Calculated properties

At the rev-vdW-DF2 level, In2ZrSe3 (indium zirconium selenide) (space group No. 11) (+2.4% biaxial strain in the (010) plane, other dimensions held) (remark: doubtful: the gap is so narrow that the bands may be crossed or inverted) shows a calculated band gap of 0.0 eV.
According to r²SCAN, Pb4SnS2Te3 (space group No. 107) (-1.6% biaxial strain in the (001) plane) has an energy relative to the unstrained cell of 6.482 meV/atom and a mean in-plane stress, positive in tension of -2.095 GPa.
At the HSEsol level, Zr3TiS4Se4 (space group No. 156) (+1% uniaxial strain along [1-100]) shows a calculated smallest direct gap of 0.973 eV.
According to r²SCAN, ordered Sn0.5Ge3.5C (space group No. 119) (+0.75% uniaxial strain along [100]) (remark: doubtful) has a density of states within about 0.2 eV of the Fermi level of 0.147 states/eV per atom.
According to HSE06, SrMg3PbN4 (strontium magnesium lead nitride) (space group No. 1) (P1 order with 46% unlike pairs) (remark: doubtful: a label or description may not fit the structure that was computed) has an energy relative to the Cm order with 46% unlike pairs of 8.183 meV/atom.
At the MACE-MPA-0 (machine-learned potential) level, TiRhCu2 intermetallic (space group No. 139) (+3% uniaxial strain along [100]) shows an energy relative to the unstrained cell of 3.312 meV/atom and a uniaxial stress, positive in tension of 2.793 GPa.
According to GGA-PBEsol, CdLaAu2Zn2 intermetallic (space group No. 164) (remark: doubtful: it relaxed to a cell whose proportions differ from the given one's by over 8%) has an elastic constant C33 of 103.5 GPa, an elastic constant C44 of 18.39 GPa, a Poisson's ratio (Hill average) of 0.371, a longitudinal speed of sound in a polycrystal of 3.440 km/s, a transverse speed of sound in a polycrystal of 1.557 km/s and an elastic Debye temperature of 192.3 K.
At the rev-vdW-DF2 level, Pt2NbSe4Te2 (space group No. 8) (+0.5% uniaxial strain along [010]) shows a volume of 23 Å³ per atom.
According to HSE06+BSE, AlNaSiS4 (space group No. 82) has a binding energy of the lowest direct exciton of 0.831 eV, an energy of the lowest bright exciton of 4.339 eV and a refractive index at 589 nm with excitons of 2.284.
At the SOGGA level, Pd9CuSn2 intermetallic (space group No. 123) (-2% uniaxial strain along [110]) shows a density of states within about 0.4 eV of the Fermi level of 0.824 states/eV per atom.
According to WC, ordered Ta0.5Nb0.5Mo (space group No. 47) (-1% biaxial strain in the (010) plane) has a density of states within about 0.2 eV of the Fermi level of 0.664 states/eV per atom and a mean Fermi velocity of 6.894 10⁵ m/s.
According to GGA-PBEsol, WTiIr2O8 (space group Cmm2) (+1% biaxial strain in the (100) plane) has an energy relative to the unstrained cell of 3.474 meV/atom and a mean in-plane stress, positive in tension of 5.383 GPa.
According to GGA-PBEsol, Fe3Cu4 intermetallic (space group No. 146) (on the lattice of Fe3Ni4) has a calculated band gap of 0.0 eV.
According to r²SCAN, RbCs3OI2 (space group No. 71) has an energy of formation of -1.6 eV per atom.
According to LDA, MnBPb (space group No. 11) (spins 90° spiral) has a calculated band gap of 0.0 eV.
According to PET-MAD-S 1.6+D3(BJ) (machine-learned potential), Hg2Mg5S4Se3 (space group R3m) has a volume of 25 Å³ per atom.